First-principles data

Formula, Symmetry, System, Functional, Remark, Result
"aqueous conversion of [CrO2(O2)(H2O)] (roughly trigonal bipyramidal, singlet, ligand bound by 2 O) to [CrO2(O2)(H2O)2] (trigonal prismatic, singlet, ligand bound by 2 O)", -, "balanced by liquid water; ligand, in any protonation state: peroxide", ωB97M-V/SMD//B3LYP-D4 with no outer waters, not checked against measurements, standard Gibbs energy difference (products − reactants) at 25 °C 35.5 kJ/mol
amorphous HfO2 with 6.7 OH/nm², -, "reaction [C4H9O3P]H* + Hf(MeCp)2Me(OMe) → [C4H9O3P]Hf(MeCp)2(OMe)* + CH4 (Hf(MeCp)2Me(OMe) = methoxo(methyl)bis(methylcyclopentadienyl)hafnium) at a full inhibitor layer of butylphosphonic acid (bound by BuPO3H2 + OH* → PC4H10O3* + H2O; 3.3 per nm²), less one molecule per cell,, simulation cell cross-section 1.19 nm²", r²SCAN+rVV10, not checked against measurements; an unconfirmed saddle; one patch of a glass that a learned potential made, ETS relative to the separated reactants -0.10 eV; Ea from the adsorbed state 1.05 eV
"one Ni atom on free-standing monolayer 1H-MoS2 with a 21.8° tilt boundary of pentagons and heptagons, with Mo-Mo bonds", -, -, RPBE on r²SCAN+rVV10 geometries, the same calculation in r2SCAN+rVV10 missed its lab check, "E_bind at the most favourable binding site, free-atom reference, positive when bound 3.93 eV; penetration transition-state energy vs. free atom -2.82 eV; energy of the lowest-energy site referenced to the adatom on the pristine sheet -1.29 eV; saddle-point energy for permeation through the sheet, relative to an adatom on the pristine sheet -0.17 eV"
4H-SiC, P6_3mc, "C self-interstitial neighboring a C self-interstitial (C_i–C_i), 4H polytype, charge +2, Cs symmetry, atom: the other of the defect's two C, with 2 C and 2 Si as neighbours", DFT (r2SCAN), -, "Einstein frequency along the stiffest axis (all other atoms fixed) 1310 cm⁻¹; Einstein-oscillator wavenumber ν̃_E for one atom vibrating along its second-stiffest axis in an otherwise rigid lattice 871 cm⁻¹; ν̃_E (softest axis, all other atoms fixed) 384 cm⁻¹"
Al vacancy on Al-terminated Cmmm Al2Ti(001), -, "unreconstructed, most stable termination, a < b", RPBE, the same calculation in r2SCAN missed its lab check on pure metals' adatoms; this ideal face wouldn't be stable in equilibrium, "Em (∥ [100]) 0.36 eV; effective diffusion barrier along [100], formation energy plus migration barrier, stoichiometric crystal at 300 °C 0.86 eV; diffusion barrier Em perpendicular to [100] 0.71 eV; Arrhenius activation energy for diffusion (formation + migration) at right angles to [100], stoichiometric material at 300 °C 1.21 eV"
Si(100)-(2×1):Cl with one Cl on each dimer atom, -, "etch step (*Si)2(*SiCl)Si• + BCl3(g) → (*Si)2(*SiCl)SiCl + BCl2(g) (the dangling bond taking Cl from BCl3), 1.18 nm^2 surface supercell", transition-state theory on r²SCAN+rVV10, this method missed its lab check on barriers; semilocal DFT tends to lower or remove radicals' barriers; the products lie above the transition state, "base-10 logarithm of the forward rate per unoccupied site in s⁻¹, from the gas at 1 Torr, 25 °C -10.2; base-10 logarithm of the forward rate per unoccupied site in s⁻¹, from the gas at 1 Torr, 250 °C -4.8; base-10 logarithm of the forward rate per unoccupied site in s⁻¹, from the gas at 1 Torr, 600 °C -1.7; log10(k/s⁻¹) from the adsorbed state at 25 °C -3.9; log10(k/s⁻¹) from the adsorbed state at 250 °C 3.2; log10(k/s⁻¹) from the adsorbed state at 600 °C 7.0"
outward diffusion of B at the ferromagnetic Co(0001) surface, -, "2.1 B nm⁻², initial state: lowest-energy site 2.15–4.3 Å deep, final state: lowest-energy site ≤ 2.15 Å deep", r²SCAN+rVV10 on rescaled rev-vdW-DF2 geometries, not checked against measurements; a lower route may have been missed, ZPE-uncorrected overall barrier 1.84 eV
amorphous Al2O3 with 7.2 OH per nm², -, "tricarbonyl(trimethylenemethane)ruthenium adsorbed on a full inhibitor layer of (dimethylamino)trimethylsilane (bound by SiMe3(NMe2) + H* → SiC3H9* + C2H7N; 2.7 per nm²), 1.11 nm² cell", optB88-vdW//r²SCAN+rVV10, not checked against measurements; one patch of a glass that a learned potential made; the slab has a lower form, "adsorption energy of the intact molecule, negative when bound -0.86 eV"